Simulation summary

With PET-MAD-S 1.6 (machine-learned potential), we obtain for the neutral point defect V<sub>As</sub> in ThAsS in P4/nmm (24-atom simulation cell, with respect to the elemental phases) an E<sub>form</sub> of 1.8 eV.
Calculations on the neutral point defect v<sub>O</sub> in a sheet of VOF<sub>3</sub> (40-atom simulation cell, with respect to the elemental phases) with HSE yield an E<sub>form</sub> of 1.6 eV.
Calculations on the neutral point defect V<sub>Zr</sub> (15-fold site) in Zr<sub>3</sub>AuC in Cmcm (30-atom simulation cell, with respect to the elemental phases) with HSE (remark: doubtful: it includes the strain energy of another functional's geometry) yield an E<sub>form</sub> of 4.7 eV.
With SG4, we obtain for the neutral point defect Sn<sub>Ga</sub> (site 3 of 4) in Ca<sub>2</sub>AgGa<sub>6</sub>Sn in P-4m2 (30-atom simulation cell, with respect to the elemental phases) (remark: doubtful: it includes the strain energy of another functional's geometry) an E<sub>form</sub> of 0.5 eV.